Calculations on the reaction Hf(NEtMe)4 → C12H31HfN4* + H* (by C-H scission; Hf(NEtMe)4 = tetrakis(ethylmethylamido)hafnium) at a full inhibitor layer of 3-hexyne (bound by hexyne → C6H9* + ½ H2; 3.2 per nm²), less one molecule per cell, on clean (0001) surface of ruthenium (A = 1.57 nm² per cell) with optB88-vdW//r2SCAN+rVV10 (remark: not checked against measurements; a product has no bond to the surface, and might desorb) yield a reaction energy from the separated reactants to the adsorbed products of -0.30 eV.
Calculations on the reaction O-H* + O-Zr(NEtMe)3* → (O)2Zr(NEtMe)2* + HNEtMe (later ligand exchange; following O-H* + Zr(NEtMe)4 → O-Zr(NEtMe)3* + HNEtMe; the grafted Zr is bonded to two O of the surface) on hydroxylated (1̄11) surface of monoclinic ZrO₂, bearing 4.5 bridging OH groups per square nanometre (A = 1.33 nm² per surface cell) with r2SCAN+rVV10 (remark: not checked against measurements) yield a reaction energy including product desorption, at the best site found of 0.83 eV and a reaction energy, final state = products on the surface before desorption of 0.62 eV.
Calculations on the etch step *Cu + *F → CuF(g) (the Cu is an adatom, and takes F from the terrace) on Cu(111) with 1.1 F/nm² on the terrace (surface area of 0.88 nm² per cell) with rev-vdW-DF2//r2SCAN+rVV10 (remark: not checked against measurements) yield a ΔE_rxn (to separated products) of 2.31 eV, a ΔE_r for forming the adsorbed products, before they desorb of -0.06 eV and a product desorption energy of 2.37 eV.
Calculations on the reaction Al(CH3)2(Cp)* → Al(CH3)(Cp)* + CH3* on Al/Ni-terminated NiAl(110) with rev-vdW-DF2 (remark: this method puts whole depositions too far uphill) yield an energy of reaction with all species adsorbed separately of 0.23 eV.
With r2SCAN+rVV10//rev-vdW-DF2, we obtain for the surface reaction CHC(ads) → C2(ads) + H(ads) on Co/Si-terminated CoSi(100) with 13.7 Si adatoms per nm² (in-plane cell area 1.17 nm²) (remark: not checked against measurements; the surface itself rearranges; the layer rearranges into a higher form than its reference, and a lower one may exist; the slab's lower magnetic state isn't used) an energy of reaction with all species adsorbed separately of 0.77 eV.
With optB88-vdW//rev-vdW-DF2, we obtain for the reaction Rh(acac)(CO)2* + O* → Rh(acac)(CO)* + CO2* on Rh(211) (acac: acetylacetonate) (remark: this method puts whole depositions too far uphill) an energy of reaction with all species adsorbed separately of 0.45 eV.
With r2SCAN+rVV10, we obtain for the reaction MoCp2H2 → MoH(C5H5)2* + H* (MoCp2H2 = bis(cyclopentadienyl)dihydridomolybdenum) at a full inhibitor layer of acetic acid (bound by AcOH → C2H3O* + O* + ½ H2; 3.9 per nm²), less one molecule per cell, on clean (110) surface of molybdenum (A = 1.54 nm² per cell) (remark: not checked against measurements; the inhibitors move aside, over an unknown barrier) a reaction energy from the separated reactants to the adsorbed products of -1.19 eV.
With HSE06-D3(BJ)//r2SCAN+rVV10, we obtain for the etch step (*Si)2(*SiH)SiH + F2(g) → (*Si)2SiHF + *SiHF (F2 breaking the Si-Si dimer bond; doped with P; P in place of a subsurface Si, two bonds from the site) on Si(100)-(2×1), with one H on each dimer atom (1.18 nm² cell) (remark: not checked against measurements) a reaction energy ΔE_r from the isolated reactants to the product of -7.50 eV.
Calculations on the etch step *HfCl3 + *O + HF(g) + H2O(g) → *HfCl3-F + *O-H + H2O(g) (HF splitting its H-F bond over HfCl3 and O, with H2O as the proton's relay) on chlorinated monoclinic HfO₂(1̄11) holding 2.3 terminal Cl atoms and 6.9 bridging Cl atoms per nm² (surface area of 1.31 nm² per cell) with RPBE//r2SCAN+rVV10 (remark: not checked against measurements; includes the strain of a crowded layer) yield an overall reaction energy, separated reactants to separated products of 0.97 eV and an E_rxn at the best site found, isolated reactants to isolated products of 0.43 eV.
With r2SCAN+rVV10//rev-vdW-DF2, we obtain for SiClI* dissociation to SiI* + Cl* on the NiSi(111) surface exposing both Ni and Si (remark: not checked against measurements; the surface itself rearranges; a bond is so stretched that an adsorbate may be little more than its pieces) an energy of reaction with all species adsorbed separately of -0.81 eV.
Calculations on the elementary step CH₂CO* + O* → CHCO* + OH* on W(110) with optB88-vdW//rev-vdW-DF2 (remark: not checked against measurements) yield an energy of reaction with all species adsorbed separately of 0.68 eV.
Calculations on the reaction Al(CH3CH(CH2)CH3)(iPr-amd)* → Al(CH3CH(CH2)CH3)* + iPr-amd* on Al-terminated θ-CuAl2(001) (iPr-amd: N,N'-diisopropylacetamidinate) with RPBE//rev-vdW-DF2 (remark: this method puts whole depositions too far uphill) yield an energy of reaction with all species adsorbed separately of -0.58 eV.
With rev-vdW-DF2, we obtain for the reaction AlH(CH₃)₂F* + IrF₅* → Al(CH₃)₂F* + IrHF₅* on the Al/Ir-terminated IrAl(110) surface (remark: this method puts whole depositions too far uphill; a bond is so stretched that an adsorbate may be little more than its pieces) an energy of reaction with all species adsorbed separately of 0.91 eV.
Calculations on the reaction TiCpCl2* + AlH(CH3)2Cl* → Ti(CH3)CpCl2* + AlH(CH3)Cl* on Al-terminated Al3Ti(110) with optB88-vdW//rev-vdW-DF2 (remark: this method puts whole depositions too far uphill) yield an energy of reaction with all species adsorbed separately of 0.56 eV.
With RPBE//rev-vdW-DF2, we obtain for CH₂CN* → CHCN* + H* on the Al-terminated RuAl(100) surface (remark: not checked against measurements) an energy of reaction with all species adsorbed separately of 0.16 eV.
Calculations on the reaction WF6 → WF5* + F* at a full inhibitor layer of acetylacetone (enol) (bound by Hacac + NH2* → C5H7O2* + NH3; 3.4 per nm²), less one molecule per cell, on NH₂/NH-terminated amorphous Si₃N₄ (4.3 NH₂/nm², 4.3 NH/nm²) (A = 1.16 nm² per cell) with optB88-vdW//r2SCAN+rVV10 (remark: not checked against measurements; a product has no bond to the surface, and might desorb; a surface atom is drawn up, over an unknown barrier; its edge-sharing tetrahedra may be unusually reactive; one patch of a glass that a learned potential made; the slab has a lower form) yield a reaction energy from the separated reactants to the adsorbed products of -1.31 eV.
With HSE06-D3(BJ)//r2SCAN+rVV10, we obtain for the reaction MoCl5 → MoCl4* + Cl* at a full inhibitor layer of butanoic acid (bound by nPrCOOH + OH* → C4H7O2* + H2O; 4.5 per nm²), less one molecule per cell, on amorphous Al₂O₃ with 7.2×10¹⁴ OH/cm² (A = 1.11 nm² per cell) (remark: not checked against measurements; one patch of a glass that a learned potential made; the reference layer relaxed to a lower form; the slab has a lower form) a reaction energy from the separated reactants to the adsorbed products of -0.28 eV.
With ωB97M-V//r2SCAN+rVV10, we obtain for the reaction [C2H5O]* + Ru(EtCp)2 → EtCp* + [C2H5O]Ru(EtCp) (Ru(EtCp)2 = bis(ethylcyclopentadienyl)ruthenium) at a full inhibitor layer of ethanol (bound by EtOH + OH* → C2H5O* + H2O; 4.7 per nm²) on amorphous Ta2O5 with 4.7 OH per nm² (1.27 nm² cell) (remark: not checked against measurements; one patch of a glass that a learned potential made; the separated products may be too high; the slab has a lower form) an overall reaction energy, separated reactants to separated products of 2.67 eV.
With HSE06-D3(BJ)//r2SCAN+rVV10, we obtain for the reaction [C2H3O2]* + Ru(EtCp)(dmpd) → dmpd* + [C2H3O2]Ru(EtCp)* (Ru(EtCp)(dmpd) = (2,4-dimethylpentadienyl)(ethylcyclopentadienyl)ruthenium) at a full inhibitor layer of acetic acid (bound by AcOH + OH* → C2H3O2* + H2O; 3.4 per nm²) on amorphous SiO₂ with 4.1×10¹⁴ OH/cm² (A = 1.45 nm² per cell) (remark: not checked against measurements; one patch of a glass that a learned potential made; the slab has a lower form) a reaction energy from the separated reactants to the adsorbed products of 0.30 eV and an overall reaction energy, separated reactants to separated products of 1.97 eV.
With optB88-vdW//rev-vdW-DF2, we obtain for the reaction SiOCH3* → CH3O* + Si* on Si-terminated HfSi(210) (axes b < c < a) (remark: not checked against measurements) an energy of reaction with all species adsorbed separately of -0.21 eV.
With rev-vdW-DF2//r2SCAN+rVV10, we obtain for the reaction Br* + H* → HBr(g) (recombinative desorption) at facing atoms of two dimer rows (Ge-Br and Ge-H) on otherwise H-saturated Si(001)(2×1) (A = 2.36 nm² per surface cell) (remark: not checked against measurements; a state with two lone dangling bonds may have a lower, spin-polarized form) a reaction energy with products at infinite separation of 2.52 eV.
With RPBE//rev-vdW-DF2, we obtain for the step Al(C₂H₅)* + H* ⟶ C₂H₆* + Al* on the mixed Al/Sc-terminated Al₃Sc(111) slab (remark: this method puts whole depositions too far uphill) an energy of reaction with all species adsorbed separately of 0.12 eV.
Calculations on the reaction [C6H6N]* + Ti(NMe2)4 → NMe2* + [C6H6N]Ti(NMe2)3 (Ti(NMe2)4 = tetrakis(dimethylamido)titanium) at a full inhibitor layer of aniline (bound by aniline + OH* → C6H6N* + H2O; 2.7 per nm²), less one molecule per cell, on amorphous TiO₂ with 4.1×10¹⁴ OH/cm² (A = 1.46 nm² per cell) with r2SCAN+rVV10 (remark: not checked against measurements; one patch of a glass that a learned potential made) yield a reaction energy from the separated reactants to the adsorbed products of -1.08 eV and an overall reaction energy, separated reactants to separated products of -0.01 eV.
Calculations on SiIN(C(CH₃)(NCH₃))(CH₃)* → SiN(C(CH₃)(NCH₃))(CH₃)* + I* on the Si-terminated IrSi(011) surface (b < a < c) with rev-vdW-DF2 (remark: not checked against measurements) yield an energy of reaction with all species adsorbed separately of -0.06 eV.